NaH (Fm-3m) by DFT (PBEsol) → hole mass (harmonic mean over directions) 1.403 m_e